Calculated properties

At the r2SCAN+rVV10 with HSE06 band edges level, Os(0001)/Bi2Se3 monolayer (remark: the sheet didn't stay whole; this method failed a lab check: a barrier's change between two contacts, against spectra) shows an Ec − EF at the interface of -0.421 eV.
At the r2SCAN + spin-orbit coupling level, Sc4MnRu5 in No. 123 shows a magnetic anisotropy energy density of 0.30 MJ/m³ and a magnetic anisotropy energy (MAE) of 0.30 meV per magnetic atom.
According to r2SCAN+rVV10 shifted to the HSE06 gap, C10H8MnN6O4S2 in No. 2 has an α_direct at λ = 589 nm of 4.4 per μm.
According to r2SCAN + spin-orbit coupling, hole transport in SrZnSb2 in No. 62 (remark: The undoped crystal's own electrons and holes change the coefficient by 10 μV/K or more up to 10²⁰ per cm³ at 300 K, up to 10²⁰ at 600 K and up to 10²¹ at 900 K, and the second set's often at heavier doping and lower temperature too. Those values, of which some even have their sign reversed, hang on the overlap, and on giving electrons and holes the same relaxation time. r2SCAN can close a real gap) has a 900 K Seebeck coefficient when doped to 1e+20 carriers per cubic centimeter of 5 μV K⁻¹.
According to r2SCAN, TaPd4Pt4 in No. 139 has a Vzz(Pt) of -8.39 ×10²¹ V/m² and an EFG asymmetry parameter η at the Pt site of 0.13.
At the r2SCAN level, As11Se61Te28 glass shows an ε(0) of 14.913.
At the r2SCAN + spin-orbit coupling level, Co2Ni in No. 62 shows a magnetic anisotropy energy density of 0.42 MJ/m³, a magnetic anisotropy energy (MAE) of 0.028 meV per magnetic atom, an anisotropy field Ba of 0.65 T, a magnetic hardness parameter κ of 0.45 and a BH_max limit of 490 kJ/m³.
At the r2SCAN+rVV10 level, LiAg2AuBr6 in No. 1 shows an EFG asymmetry parameter η at the Li site of 0.13, a Vzz(Au) of -5.26 ×10²¹ V/m² and an EFG asymmetry parameter η at the Au site of 0.58.
At the r2SCAN level, the 197Au Mössbauer spectrum of Mg4AuGa in R-3m shows a Mössbauer quadrupole splitting of gold of -0.03 mm/s, a Vzz(Au) of -0.26 ×10²¹ V/m² and an EFG asymmetry parameter η at the Au site of 0.00.
At the r2SCAN level, the Al0.7Hf0.3ON0.43–GaN interface (remark: a learned potential made the glass) shows a density of the dielectric of 5.503 g cm⁻³ and an insulator's high-frequency relative permittivity ε∞ of 3.869.
According to HSE06 + spin-orbit coupling, 2H beta-GaSe has a S_undoped(900 K) with DOS scattering of 308 μV K⁻¹.
At the r2SCAN level, FeB-type LaSi in No. 62 shows a plasma frequency of 2.39 eV, a root-mean-square Fermi velocity of 2.79 ×10⁵ m/s, a product of resistivity and mean free path of 27.4 ×10⁻¹⁶ Ω m², a minimum unscreened plasma frequency of 1.93 eV, a maximum Drude plasma frequency of 3.05 eV and a ρ0λ along the best axis of 19.5 ×10⁻¹⁶ Ω m².
At the r2SCAN level, the 197Au Mössbauer resonance in MgPdCuAu in No. 47 shows a Mössbauer quadrupole splitting of gold of 1.90 mm/s, a Vzz(Au) of 16.4 ×10²¹ V/m² and an EFG asymmetry parameter η at the Au site of 0.76.
According to HSE06 + spin-orbit coupling, WMo2Se6 in No. 156 has an a-axis electrical conductivity per relaxation time σ/τ of the undoped material at 600 K of 3.6e-05 ×10¹⁸ per Ω m s, a σc/τ (undoped, 600 K) of 5.7e-06 ×10¹⁸ per Ω m s and a σc/τ (undoped, 900 K) of 0.00057 ×10¹⁸ per Ω m s.
According to HSE06 + spin-orbit coupling, holes in NiHf2S4 in Cm has a 900 K Seebeck coefficient when doped to 1e+18 carriers per cubic centimeter of 245 μV K⁻¹, a 900 K Seebeck coefficient when doped to 1e+19 carriers per cubic centimeter of 467 μV K⁻¹, a 900 K Seebeck coefficient when doped to 1e+20 carriers per cubic centimeter of 290 μV K⁻¹ and a 900 K Seebeck coefficient when doped to 1e+21 carriers per cubic centimeter of 136 μV K⁻¹.
At the r2SCAN level, CrRu2Ir in No. 123 shows a Vzz(Ir) of -6.00 ×10²¹ V/m², an EFG asymmetry parameter η at the Ir site of 0.00, an absolute value of the nuclear quadrupole coupling constant of iridium of 118 MHz and a highest NQR transition frequency for Ir of 59.2 MHz.
At the GW (G₀W₀@r2SCAN) level, Ca3Mg2Cu2Sb4 in No. 164 shows a calculated lowest direct bandgap of 1.62 eV, a calculated Eg^SOC of 0.69 eV and a calculated minimum vertical band gap in the presence of SOC of 1.48 eV.
According to r2SCAN, the 197Au Mössbauer resonance in AgAu in No. 59 has a Mössbauer quadrupole splitting of gold of 0.55 mm/s, a Vzz(Au) of 4.86 ×10²¹ V/m² and an EFG asymmetry parameter η at the Au site of 0.65.
According to GW (G₀W₀@r2SCAN), CoInTeO6 in No. 149 has a calculated band gap of 2.90 eV.
According to r2SCAN + spin-orbit coupling, Ba2MnNbS6 in No. 225 has an orbital moment μL of Mn for spins parallel to the c axis of 0.006 Bohr magnetons and a Mn orbital magnetic moment (spin quantization axis along a) of 0.006 Bohr magnetons.
According to r2SCAN, CaIrGa3 in No. 107 has a Vzz(Ir) of -2.12 ×10²¹ V/m² and an EFG asymmetry parameter η at the Ir site of 0.00.
According to r2SCAN + spin-orbit coupling, MnNi2Pt in P4/mmm has an orbital moment μL of Mn for spins parallel to the c axis of 0.026 Bohr magnetons, an orbital moment μL of Pt for spins parallel to the c axis of 0.030 Bohr magnetons, a Mn orbital magnetic moment (spin quantization axis along a) of 0.016 Bohr magnetons, a Ni orbital magnetic moment (spin quantization axis along a) of 0.023 Bohr magnetons and a Pt orbital magnetic moment (spin quantization axis along a) of 0.068 Bohr magnetons.
At the HSE06 level, CeScH2Br4 in No. 187 shows a calculated band gap of 3.23 eV.
According to HSE06, interstitial B in Tl3BSe3 in No. 11 (remark: further charges may be stable) has a charge-state transition level (0/-) referenced to the VBM of 0.88 eV and a charge-state transition level (0/-) under the CBM of 0.35 eV.
According to r2SCAN, LiPu2N3 in No. 71 has a net spin moment of 1.33 μB per atom.
At the r2SCAN level, Y3Mg3PtSi2 in No. 189 shows a Vzz(Pt) of 15.2 ×10²¹ V/m² and an EFG asymmetry parameter η at the Pt site of 0.00.
At the GW (G₀W₀@HSE06) level, CuMg2InSe4 in No. 8 shows a calculated band gap of 1.49 eV.
At the r2SCAN+rVV10 level, Ba2HgBiP in P21/m shows a Vzz(Hg) of 53.0 ×10²¹ V/m², an EFG asymmetry parameter η at the Hg site of 0.56, an absolute value of the nuclear quadrupole coupling constant of mercury of 496 MHz and a highest NQR transition frequency for Hg of 260 MHz.
At the G₀W₀@r2SCAN level, alpha-CuN3 (using the r²SCAN-relaxed structure) shows a calculated lowest direct bandgap of 2.79 eV. Experiment gives it a band gap of 4.17 eV.
At the HSE06 + spin-orbit coupling level, La3Ta2N5Se2 in No. 139 shows a Sa (undoped, 300 K) of -510 μV K⁻¹ and an intrinsic Scc(300 K) of 1468 μV K⁻¹.
At the r2SCAN+U level, SrNi2V2O8 in R-3 (at 300 K) shows a κ_lat (grain size 100 nm) of 1.8 W/m·K, a lattice thermal diffusivity αL of 0.76 mm²/s and an anharmonic phonon line width in % of frequency (heat-capacity-weighted average) of 3.5.
According to r2SCAN, Co4NiPt in Pmmm has a Vzz(Ni) of 0.53 ×10²¹ V/m², an EFG asymmetry parameter η at the Ni site of 0.05, an absolute value of the nuclear quadrupole coupling constant of nickel of 2.09 MHz, a highest NQR transition frequency for Ni of 1.04 MHz, a Vzz(Pt) of -14.1 ×10²¹ V/m² and an EFG asymmetry parameter η at the Pt site of 0.71.